Simulation summary

LDA run on SnCuScS3 (P21/m), Cu_i[0] center, supercell of 36 atoms (remark: doubtful: the cells may differ in a second way, such as a distortion that only some of them made, so their differences needn't come from the stated change) finished: theoretical widest gap near the Fermi level = 1.005 eV, theoretical gap between filled and empty levels = 0.000 eV
SevenNet-l3i5 (machine-learned potential) run on Nb2Li6PO6 (P1), dopants on nearby sites finished: interaction energy of the pair (negative for attraction) = 0.876 eV
LDA run on black phosphorus (Cmce) finished: density of states within about 0.4 eV of the Fermi level = 0.089 states/eV per atom, shear modulus (Hill average) = 28.98 GPa, Young's modulus (Hill average) = 69.79 GPa, Poisson's ratio (Hill average) = 0.204; vs measured: Young's modulus = 46 GPa (black phosphorus, suspended few-layer flakes 4-30 nm thick, in high vacuum, AFM nanoindentation); P (white, I-43m): shear modulus = 1.77 GPa, Poisson's ratio = 0.335
PET-OMAD-S (machine-learned potential) run on Zr5C4 (R-3m) finished: elastic constant C44 = 30.26 GPa, Poisson's ratio (Hill average) = 0.330
HSE06 run on W2TaTi (P4mm), H_i[0] center, 32-atom supercell, elemental reference states (remark: doubtful: it includes the strain energy of another functional's geometry) finished: formation energy = -0.81 eV
WC run on 3R delafossite CuYO2, Mn_Cu center, 1 in every 7 substituted finished: theoretical gap between filled and empty levels = 0.725 eV
LDA run on Zn2CuAg (I-4m2), (100) face, 7.4 Å thick film finished: work function = 4.59 eV
BEEF-vdW run on dimagnesium carbide (Mg2C) (Fm-3m) finished: volume = 13.6 Å³/atom
GGA-PBEsol run on GeSbTe3, Pb_Sb center in a sheet, 1 in every 8 substituted finished: density of states within about 0.4 eV of the Fermi level = 0.505 states/eV per atom
HSE06 run on Al2Mg2SrN4 (Cm) finished: volume = 12.3 Å³/atom
HSE06 run on LaMg3Ca2 (P4/mmm) finished: density of states within about 0.4 eV of the Fermi level = 0.812 states/eV per atom
r²SCAN run on CuAgCo2 (I4/mmm) finished: theoretical band gap = 0.00 eV
GGA-PBEsol run on Ba5Nb4O15 (P-3m1), Ca substituting for Nb (3-fold site), 1 in 4 finished: net spin moment of the cell = 3 μB, largest spin moment on one atom = 0.586 μB
GGA-PBEsol run on LuAuIn (P-62m) finished: density of states within about 0.2 eV of the Fermi level = 0.280 states/eV per atom
r2SCAN+SOC run on Nb3TiC2Ge2 (P3m1), Zr substituting for Ti, 1 in 4 (remark: doubtful: it includes the strain energy of another functional's geometry) finished: substitution energy = 0.02 eV
HSE06 run on AgPt2Mg4 (R-3m), (0001) face, 14.2 Å thick film finished: theoretical band gap = 0.00 eV